rhombohedral Li₂BiAsO₆ (R3, no. 146) was studied in LDA (remark: doubtful: the cell and its end members may not have kept one structure), where its energy of mixing from LiAsO3 and LiBiO3 in the R-3 structure equals 11.90 meV/atom.